Calculations on one Ne atom in amorphous Al3O3N (at one cell's bottleneck, in a ring of 6 Al, 3 N and 3 O atoms, centred 1.12 Å from the nearest atom of the undisturbed glass, closest contact Ne to Al 2.12 Å) with r²SCAN+rVV10 (remark: a learned potential made the glass; bonds of the glass change; the top is approximate, as no saddle converged) yield a jump length across the barrier of 2.8 Å, a largest net host-atom displacement for the hop across the barrier of 0.6 Å, a single-hop migration barrier from the shallower site (coarser settings) of 0.22 eV and a diffusion barrier of that individual hop from its more stable site, with coarser settings of 1.23 eV. With r²SCAN+rVV10, we obtain for one Ne atom in amorphous GeSe2 (at one cell's bottleneck, centred 2.62 Å from the nearest atom of the undisturbed glass, closest contact Ne to Se 2.84 Å) (remark: a learned potential made the glass) a jump length across the barrier of 4.5 Å, a largest net host-atom displacement for the hop across the barrier of 0.5 Å, a single-hop migration barrier from the shallower site (coarser settings) of 0.27 eV and a diffusion barrier of that individual hop from its more stable site, with coarser settings of 0.39 eV.